DFT results

| crystal | symmetry | method | calculated direct bandgap E_g,dir (G0W0 with SOC) [eV] | lowest direct bandgap relative to the fundamental bandgap (one-shot GW with spin-orbit interaction) [eV] |
|---|---|---|---|---|
| Y2O2(O2) | P31m | G0W0@r2SCAN (with r2SCAN's spin-orbit coupling added) | 6.54 | 0.26 |
| magnesium tetrafluoroborate | P4/nnc | G0W0@r2SCAN | 13.71 | 0.00 |
| BeGa2SnP4 | I-4 | G0W0@r2SCAN (with r2SCAN's spin-orbit coupling added) | 2.26 | 0.37 |
| Ca2O12Pb2Ti3Zr | P4 | G0W0@r2SCAN (with r2SCAN's spin-orbit coupling added) | 3.89 | 0.30 |